DFT results

According to r²SCAN, the (110) surface of HfZr4Zn5 [P4/mmm] (7.0 Å film) has a surface energy of 1.8 J/m². At the r²SCAN level, a (001) slab of tetragonal TiVGe [P4/nmm] (14.0-Å-thick slab) shows a surface energy of 1.9 J/m². At the PBEsol level, a (100) slab of tetragonal Ag2CuInSe4 [I-42m] (10.7-Å-thick slab) shows a surface energy of 0.3 J/m². According to SevenNet-0 (machine-learned potential), a (100) slab of tetragonal YCuOSe [P4/nmm] (3.8-Å-thick slab) has a surface energy of 0.6 J/m². At the PBEsol level, the (10-10) surface of Cs2BiF6 [P-3m1] (22.4 Å film) shows a surface energy of 0.1 J/m². According to PET-OMAD-S (machine-learned potential), a (110) slab of cubic Ca2PdAu [Fm-3m] (7.5-Å-thick slab) has a surface energy of 0.7 J/m². According to r²SCAN, a (100) slab of tetragonal TaWAu [P4/nmm] (8.2-Å-thick slab) has a surface energy of 2.6 J/m². At the LDA level, a (10-11) slab of rhombohedral Ti2Se3 [R-3c] (10.3-Å-thick slab) (remark: doubtful: it includes the strain energy of another functional's geometry) shows a surface energy of 1.0 J/m². At the LDA level, the (110) surface of Y2NiF8 [C2/m] (16.5 Å film) (remark: doubtful: it includes the strain energy of another functional's geometry) shows a surface energy of 1.3 J/m². According to TM, the (010) surface of K2AgAuS2 [C2/m] (6.3 Å film) (remark: doubtful: it includes the strain energy of another functional's geometry) has a surface energy of 0.3 J/m². According to r²SCAN, a (010) slab of monoclinic Mg3SeTe2 [Cc] (20.0-Å-thick slab) has a surface energy of 0.4 J/m². At the r²SCAN level, a (010) slab of orthorhombic ordered Sc0.5In0.5N [Pmc2_1] (18.3-Å-thick slab) shows a surface energy of 1.4 J/m².